TiReO4 (I4_1md, tetragonal)
functional: r2SCAN
rigidity modulus: 113 GPa
tensile modulus: 296 GPa